DFT results

triclinic Li$_6$Bi$_8$O$_{22}$(O$_2$) in P$\bar{1}$, #2 by r2SCAN+rVV10 → incompressibility 72 GPa
Ca2CuAl2Si3 in P3m1 by DFT (r2SCAN) → average energy of a set of vacancies 1.57 eV
monoclinic SrY$_2$Al$_2$Ge$_2$Te$_3$ in Cm, #8 by r2SCAN+rVV10 → ρ 4.94 g/cm³, energy relative to competing phases 60 meV per atom, atomization energy per atom 4.45 eV atom⁻¹
trigonal Pd$_2$Al$_2$Ge in P$\bar{3}$m1, #164 by DFT (r2SCAN) → ρ 6.93 g/cm³, energy relative to competing phases 172 meV per atom, atomization energy per atom 4.42 eV atom⁻¹, density of states at the Fermi energy 0.35 per eV per atom
hexagonal La$_{17}$PaZn$_{18}$Si$_{18}$ in P$\bar{6}$2m, #189 by DFT (r2SCAN) → volume per atom 22.4 Å3/atom
monoclinic Zr$_{14}$O$_3$N$_{13}$ (001) surface in Pm, #6 by DFT (PBEsol) → surface energy 0.15 J/m²
orthorhombic Ti$_2$V$_3$CrB$_2$C$_4$ in Amm2, #38 by DFT (r2SCAN) (remark: the magnetic order is undecided) → largest atom-resolved magnetic moment 0.25 μ_B, magnetic energy difference ΔE = E$_{other}$ − E$_{FM}$ (lowest-energy other order) -1 meV per magnetic atom
rhombohedral Ni$_4$Ga$_3$Ge$_4$ in R3m, #160 by DFT (r2SCAN) → formation energy from the elements -0.24 eV atom⁻¹
monoclinic LuGaZrSn$_4$O$_{13}$ in C2/m, #12 by hybrid DFT (HSE06) → calculated band gap 3.66 eV
NiPd3Pt2 in P4/mmm by DFT (r2SCAN) → formation energy from the elements -0.08 eV atom⁻¹
orthorhombic Ta$_{28}$O$_{33}$ in Amm2, #38 by DFT (r2SCAN) → formation energy from the elements -2.28 eV atom⁻¹
tetragonal LaBiO$_2$Se in I4$_1$/amd, #141 by DFT (r2SCAN) → volume per atom 19.7 Å3/atom